Compound & Space group & Method & Electron effective mass along b [m_0] & Electron effective mass along a [m_0] & Electron effective mass along the c axis [m_0] \\
\hline
BaCaSn2O6 & Pmn21 & r²SCAN & 0.31 & 0.35 & 0.37 \\